formula & symmetry & case & functional & remark & result \\
\hline
Gd$_{2}$ZrO$_{5}$ (110) surface & Cmcm & 2 O termination above O, from the bulk band edges & DFT-r2SCAN & - & EA 1.55 eV \\
In$_{2}$MoO$_{4}$(TeO$_{3}$)$_{2}$ & P2$_{1}$/c & vacancy on the oxygen sublattice (VO), Wyckoff 4e, x = 0.39, y = 0.58, z = 1.0 & DFT-HSE06 & further charges may be stable & trap level E$_{t}$ − E$_{v}$ (+2/+1) 2.08 eV; trap depth E$_{c}$ − E$_{t}$ (+2/+1) 1.84 eV \\